DFT results

SnCaPb₂Te₄ (space group P2/m) by PBEsol -> lowest optical phonon at the zone centre (negative if imaginary) 26.42 cm⁻¹, mean lattice thermal conductivity at 300 K 1.676 W/(m K), mean lattice thermal conductivity at 300 K with a single isotope of each element 1.684 W/(m K)
Co₅Cr (space group P-62m) by r2SCAN (remark: doubtful) -> lowest optical phonon at the zone centre (negative if imaginary) 175.3 cm⁻¹